According to r2SCAN+rVV10, Ag₂K₃NaSb₂ (space group Pm) has an electron DOS mass m_de of 0.47 m_e, a N_C (300 K) of 8.1e+18 per cm³, a gap to the next-higher conduction band of 0.28 eV, a hole effective mass of 1.6 m_e, a density of states effective mass of holes of 1.5 m_e and an effective density of states in the valence band at 300 K of 4.7e+19 per cm³.
At the DFT (r2SCAN) level, NaNdS₄Si (space group P2₁/m) shows an electron DOS mass m_de of 1.6 m_e, a N_C (300 K) of 5e+19 per cm³, a gap to the next-higher conduction band of 0.61 eV, a hole effective mass of 1.0 m_e, a density of states effective mass of holes of 1.5 m_e and an effective density of states in the valence band at 300 K of 4.4e+19 per cm³.
At the r2SCAN+U+rVV10 level, kambaldaite (NaNi₄(CO₃)₃(OH)₃·3H₂O) shows an electron DOS mass m_de of 34 m_e, a N_C (300 K) of 4.9e+21 per cm³, an energy separation to the next conduction band of the same spin of 0.00 eV, a hole effective mass of 13 m_e, a density of states effective mass of holes of 15 m_e and an effective density of states in the valence band at 300 K of 1.4e+21 per cm³.
According to r2SCAN+U+rVV10, CoH₁₀O₁₆P₄ (space group P1̄) has an electron DOS mass m_de of 19 m_e, a N_C (300 K) of 2e+21 per cm³, an energy separation to the next conduction band of the same spin of 0.99 eV, an energy of the opposite-spin conduction band minimum above the CBM of 1.42 eV, a hole effective mass of 44 m_e and a density of states effective mass of holes of 11 m_e.
According to r2SCAN+rVV10, At₂HLa (space group P6₃/mmc) has an electron DOS mass m_de of 3.2 m_e, a N_C (300 K) of 1.4e+20 per cm³, a gap to the next-higher conduction band of 0.00 eV, a hole effective mass of 1.4 m_e, a density of states effective mass of holes of 2.9 m_e and an effective density of states in the valence band at 300 K of 1.2e+20 per cm³.
At the DFT (r2SCAN) level, LiSrAmTeO6 (space group Pc) shows an electron DOS mass m_de of 6.2 m_e, a N_C (300 K) of 3.9e+20 per cm³, an energy separation to the next conduction band of the same spin of 0.00 eV, an energy of the opposite-spin conduction band minimum above the CBM of 1.90 eV, a hole effective mass of 5.2 m_e and a density of states effective mass of holes of 2.9 m_e.
At the DFT (r2SCAN) level, BaZn2P2 (space group P-3m1) shows an electron DOS mass m_de of 2.1 m_e, a N_C (300 K) of 7.4e+19 per cm³, a gap to the next-higher conduction band of 1.18 eV, a hole effective mass of 0.40 m_e, a density of states effective mass of holes of 0.80 m_e and an effective density of states in the valence band at 300 K of 1.8e+19 per cm³.
At the r2SCAN+U level, Mg₂NiO₆W (space group P2₁/c) shows an electron DOS mass m_de of 6.5 m_e, a N_C (300 K) of 4.1e+20 per cm³, an energy separation to the next conduction band of the same spin of 0.00 eV, a hole effective mass of 4.0 m_e, a density of states effective mass of holes of 6.2 m_e and an effective density of states in the valence band at 300 K of 3.8e+20 per cm³.
According to DFT (r2SCAN), K2MgMo2O8·2H2O (space group P-1) has an electron DOS mass m_de of 3.9 m_e, a N_C (300 K) of 2e+20 per cm³, a gap to the next-higher conduction band of 0.07 eV, a hole effective mass of 9.5 m_e, a density of states effective mass of holes of 12 m_e and an effective density of states in the valence band at 300 K of 1.1e+21 per cm³.
According to DFT (r2SCAN), olivine LiMgO₄P has an electron DOS mass m_de of 0.52 m_e, a N_C (300 K) of 9.3e+18 per cm³, a gap to the next-higher conduction band of 1.34 eV, a hole effective mass of 3.3 m_e, a density of states effective mass of holes of 3.4 m_e and an effective density of states in the valence band at 300 K of 1.5e+20 per cm³.
According to DFT (r2SCAN), CuLaOTe (space group P4/nmm) has an electron DOS mass m_de of 0.60 m_e, a N_C (300 K) of 1.2e+19 per cm³, a gap to the next-higher conduction band of 0.40 eV, a hole effective mass of 0.61 m_e, a density of states effective mass of holes of 1.7 m_e and an effective density of states in the valence band at 300 K of 5.6e+19 per cm³.
At the r2SCAN+rVV10 level, MgSe (space group P6₃/m) shows an electron DOS mass m_de of 0.28 m_e, a N_C (300 K) of 3.7e+18 per cm³, a gap to the next-higher conduction band of 0.91 eV, a hole effective mass of 3.7 m_e, a density of states effective mass of holes of 9.2 m_e and an effective density of states in the valence band at 300 K of 7e+20 per cm³.
At the DFT (r2SCAN) level, BaO₁₇Sc₄Si₅ (space group P2₁/m) shows an electron DOS mass m_de of 5.3 m_e, a N_C (300 K) of 3.1e+20 per cm³, a gap to the next-higher conduction band of 0.00 eV, a hole effective mass of 14 m_e, a density of states effective mass of holes of 13 m_e and an effective density of states in the valence band at 300 K of 1.2e+21 per cm³.
At the r2SCAN+U level, NiO₆PaSr₂ (space group C2/m) shows an electron DOS mass m_de of 1.4 m_e, a N_C (300 K) of 4.3e+19 per cm³, an energy separation to the next conduction band of the same spin of 2.63 eV, an energy of the opposite-spin conduction band minimum above the CBM of 1.93 eV, a hole effective mass of 1.1 m_e and a density of states effective mass of holes of 1.0 m_e.
According to r2SCAN+rVV10, AlPSe3 (space group C2/m) has an electron DOS mass m_de of 0.98 m_e, a N_C (300 K) of 2.4e+19 per cm³, a gap to the next-higher conduction band of 0.21 eV, a hole effective mass of 0.60 m_e, a density of states effective mass of holes of 4.1 m_e and an effective density of states in the valence band at 300 K of 2.1e+20 per cm³.
According to r2SCAN+U, CaMoNiO₉P₂ (space group Pnma) has an electron DOS mass m_de of 7.7 m_e, a N_C (300 K) of 5.3e+20 per cm³, an energy separation to the next conduction band of the same spin of 0.00 eV, an energy of the opposite-spin conduction band minimum above the CBM of 1.10 eV, a hole effective mass of 3.1 m_e and a density of states effective mass of holes of 3.6 m_e.